{"compound": "orthorhombic Na2PtSe2", "space_group": "Cmc21", "method": "r2SCAN", "electron–LO-phonon coupling constant α_e": 1.83, "electron polaron binding energy E_p [meV]": 38, "electron polaron effective mass [m_e]": 0.97, "dimensionless Fröhlich hole–phonon coupling constant": 2.22, "hole polaron stabilization energy [meV]": 46, "hole polaron effective mass [m_e]": 2.2}
{"compound": "orthorhombic Ba3P4", "space_group": "Fdd2", "method": "r2SCAN+rVV10 and r2SCAN", "electron–LO-phonon coupling constant α_e": 1.27, "electron polaron binding energy E_p [meV]": 30, "electron polaron effective mass [m_e]": 0.99, "dimensionless Fröhlich hole–phonon coupling constant": 1.31, "hole polaron stabilization energy [meV]": 30, "hole polaron effective mass [m_e]": 1.1}